Calculated properties

compound & space group & case & functional & remark & result \\
\hline
NaAuTeSe₂ & C2/c & - & GGA-PBEsol & doubtful & hole mass (harmonic mean over directions) 0.448 m_e \\
In2Al4As5Bi & P3m1 & - & PET-MAD-S 1.6 (machine-learned potential) & - & shear modulus (Hill average) 30.28 GPa; Young's modulus (Hill average) 77.62 GPa; elastic constant C11 100.9 GPa; elastic constant C12 43.52 GPa; elastic constant C13 29.80 GPa; elastic constant C33 126.0 GPa \\
Mo3Ge & Pm-3m & - & MVS & - & density of states within about 0.2 eV of the Fermi level 0.826 states/eV per atom; mean Fermi velocity 4.314 10⁵ m/s \\
HfTiRh₆In₄ & Amm2 & +2% biaxial strain in the (001) plane & r²SCAN & - & longest distance from Rh to its first shell of neighbours 3.520 Å; strain normal to the (001) plane -2.170 % \\